First-principles data

r²SCAN+rVV10 predicts that 3R β-CuSCN [R3m] has a magnetization M of 0.00 μ_B/atom.
r²SCAN gives NaCl-type NpN a calculated bandgap energy of 0.00 eV. Measurements on it find a band gap of 0 eV (NaCl type, metallic, no gap).
r²SCAN+rVV10 predicts that Tl2CdGeTe4 [I-42m, No. 121] has a magnetization M of 0.00 μ_B/atom.
HSE predicts that Bi2Sn2S5 [Pnma, No. 62] has a calculated bandgap energy of 1.24 eV.
Ziman's formula (on r²SCAN's electron-phonon coupling, with PBEsol's spin-orbit correction) gives Sn3Te [P4/mmm, No. 123] a d ln ρe-ph/dT at T = 300 K (r2SCAN, SOC-corrected where applicable) of 0.342 % per K.
HSE predicts that hexagonal CdSe has a calculated bandgap energy of 1.54 eV. Experiment gives CdSe (P63mc) a band gap of 1.74 eV (α, 298 K).
r²SCAN gives ZrIn [P4/mmm] a calculated density of 7.80 g/cm³, an energy relative to the most stable decomposition products of -34 meV per atom, an E_coh of 4.48 eV/atom and a total DOS at the Fermi energy of 0.58 per eV per atom.
r²SCAN gives Ti2MoB6 [P6/mmm] a calculated bandgap energy of 0.00 eV.
Boltzmann equation in r²SCAN, with Al's mass set to 3 gives Sc3AlN2 [P63/mmc] (temperature: 300, mass of: Al, mass: 3.0) (remark: without scattering by electrons; metallic, and in good metals electrons carry most of the heat; the lattice part leaves out scattering by electrons, so may be too high) a b-direction κph at 300 K from the Peierls–Boltzmann equation at the r²SCAN level, with one element assigned a different atomic mass of 20.49 W/m-K and a r²SCAN Boltzmann transport lattice thermal conductivity κ_lat along c at 300 K with an artificial mass for one element of 10.20 W/m-K.
r²SCAN gives LiLa3MnO7 [P21/m] a magnetization M of 0.00 μ_B/atom.
r²SCAN gives Ca2RuGe2 [C2/m] a heat of formation of -0.63 eV/atom.
r²SCAN gives LiMg8Au6 [R-3] a calculated density of 7.79 g/cm³, an energy relative to the most stable decomposition products of 32 meV per atom, an E_coh of 2.92 eV/atom and a total DOS at the Fermi energy of 0.38 per eV per atom.
r²SCAN+rVV10 gives spinel Co3Se4 (remark: the magnetic order is undecided) a magnetization M of 0.00 μ_B/atom.
r²SCAN predicts that paramelaconite (Cu4O3) has a magnetization M of 0.00 μ_B/atom.
r²SCAN+rVV10 gives AgZnGaTe3 [C2221] (temperature: 300) a largest principal value of the r2SCAN BTE lattice thermal conductivity tensor at 300 K of 2.96 W/m-K, a direction-averaged phonon thermal conductivity of the isotopically pure crystal at 300 K from the Boltzmann transport equation with r2SCAN of 2.67 W/m-K, a 4ph scattering rate Γ_4ph normalised by the total rate for heat-carrying modes at 300 K (BTE with r2SCAN force constants) of 22.1 %, a mean free path above which phonons carry half of the heat at 300 K (Boltzmann transport, r²SCAN) of 94.4 nm, a lattice thermal conductivity κa at 300 K from r2SCAN BTE calculations of 2.11 W/m-K and a κL along b at 300 K (r2SCAN, phonon BTE) of 2.88 W/m-K.
r²SCAN predicts that the (20-21) surface of MgRh6P4 [P-6m2] has a surface energy per unit area of 1.37 J m-2.